First-principles data

When the neutral P vacancy (site 1 of 3) in tetragonal NiIr3La2P4 (P-4m2) (calculated in a cell of 40 atoms) is calculated with optB88-vdW, the density of electronic states g(E) within roughly 0.4 eV on either side of the Fermi level is 0.583 states/eV per atom.
We ran PBEsol on the neutral Ni vacancy (next to 8 Ir and 4 Ni) in tetragonal Ni5Ir4 (I4/mmm) (calculated in a cell of 27 atoms) and found that its density of electronic states g(E) within roughly 0.4 eV on either side of the Fermi level is 1.411 states/eV per atom.
When Al-site Cd in AlNb4C3 MAX phase (Cd doping level: 16.7%) is calculated with r2SCAN+SOC, the density of electronic states g(E) within roughly 0.4 eV on either side of the Fermi level is 0.267 states/eV per atom.
We ran v2-sregTM on W-site Pb (11-fold site) in triclinic Al4W (P1) (1-in-6 replacement) and found that its density of electronic states g(E) within roughly 0.4 eV on either side of the Fermi level is 0.296 states/eV per atom.
When a neutral Ta vacancy (site 2 of 3) in Ta10Ga6C (P-31m) (34-atom cell) is calculated with HSE06, the density of electronic states g(E) within roughly 0.4 eV on either side of the Fermi level is 0.361 states/eV per atom.
When monoclinic Sc6AsP2Sb3 (C2/m) is calculated with HSE03, the density of electronic states g(E) within roughly 0.4 eV on either side of the Fermi level is 0.161 states/eV per atom.
When monoclinic PdPt5Se12 (C2/m) is calculated with TASK, the density of electronic states g(E) within roughly 0.4 eV on either side of the Fermi level is 0.134 states/eV per atom.
When Lu substituting for U in UNi4Zn (F-43m) (1 in 4) is calculated with r2SCAN+SOC, the density of electronic states g(E) within roughly 0.4 eV on either side of the Fermi level is 1.003 states/eV per atom.
When Sc-site Mg in tetragonal InRu3Sc4 (P4/mmm) (1-in-16 replacement) is calculated with r2SCAN, the density of electronic states g(E) within roughly 0.4 eV on either side of the Fermi level is 0.498 states/eV per atom.
When L12 TiPt3 (Pm-3m) is calculated with OFR2, the density of electronic states g(E) within roughly 0.4 eV on either side of the Fermi level is 0.719 states/eV per atom.
When Y-site La in tetragonal BiPt2Y2 (P4/mbm) (1-in-12 replacement) is calculated with optB88-vdW, the density of electronic states g(E) within roughly 0.4 eV on either side of the Fermi level is 0.441 states/eV per atom.
When monoclinic TiSiNbGe3 (C2) is calculated with HSE12s, the density of electronic states g(E) within roughly 0.4 eV on either side of the Fermi level is 0.272 states/eV per atom.
When a neutral Al-on-Mn antisite in MnAu2Al (P63/mmc) (32-atom cell) is calculated with PBEsol, the density of electronic states g(E) within roughly 0.4 eV on either side of the Fermi level is 0.363 states/eV per atom, the spin polarisation in the vicinity of the Fermi level is -25.22 %, the total magnetic moment per cell is 28.44 μ_B and the highest spin moment of any atom is 4.115 μ_B.
We ran PBEsol on YLuZr2Co2Ni2Al2 (Pmm2) and found that its density of electronic states g(E) within roughly 0.4 eV on either side of the Fermi level is 0.920 states/eV per atom and its mixing enthalpy with respect to Pmm2 YZrCoNiAl and Pmm2 LuZrCoNiAl is -0.914 meV atom⁻¹.
We ran r2SCAN on the neutral Hf vacancy in trigonal IrZr3Hf3Sb2 (P31m) (calculated in a cell of 27 atoms) and found that its density of electronic states g(E) within roughly 0.4 eV on either side of the Fermi level is 0.699 states/eV per atom.
When tetragonal Cu6TiGeSe8 (I-4m2) is calculated with r2SCAN+SOC, the density of electronic states g(E) within roughly 0.4 eV on either side of the Fermi level is 0.542 states/eV per atom.
We ran r2SCAN on the neutral B vacancy in rhombohedral YB (R-3m) (calculated in a cell of 28 atoms) and found that its density of electronic states g(E) within roughly 0.4 eV on either side of the Fermi level is 0.696 states/eV per atom.
When Ir-site Ag (13-fold site) in tetragonal Al4Ir5Hf (P4/mmm) (1-in-20 replacement) is calculated with r2SCAN+D3(BJ)-ATM, the density of electronic states g(E) within roughly 0.4 eV on either side of the Fermi level is 0.205 states/eV per atom.
When a neutral Au vacancy (site 2 of 2) in MgAu6Ag (P-6m2) (24-atom cell) is calculated with HSE06, the density of electronic states g(E) within roughly 0.4 eV on either side of the Fermi level is 0.231 states/eV per atom.
When Sn substituting for Ga in GaBSb2 (R3m) (14.3% Sn) is calculated with PBEsol, the density of electronic states g(E) within roughly 0.4 eV on either side of the Fermi level is 0.240 states/eV per atom.
When Mg-site Pb (next to 12 Mg) in hexagonal MnYMg14 (P-6m2) (1-in-42 replacement) is calculated with optB88-vdW, the density of electronic states g(E) within roughly 0.4 eV on either side of the Fermi level is 0.580 states/eV per atom, the spin polarisation in the vicinity of the Fermi level is -17.96 %, the total magnetic moment per cell is 12.35 μ_B and the highest spin moment of any atom is 3.707 μ_B.
When NbS2 (P-6m2) is calculated with optPBE-vdW, the density of electronic states g(E) within roughly 0.4 eV on either side of the Fermi level is 0.730 states/eV per atom.
When triclinic BiAg3S2Se2 (P1) is calculated with r2SCAN, the density of electronic states g(E) within roughly 0.4 eV on either side of the Fermi level is 0.539 states/eV per atom.
When the neutral Au vacancy (7-fold site) in orthorhombic Au2Ca2Ba (Cmc21) (calculated in a cell of 30 atoms) is calculated with HSE06, the density of electronic states g(E) within roughly 0.4 eV on either side of the Fermi level is 0.595 states/eV per atom.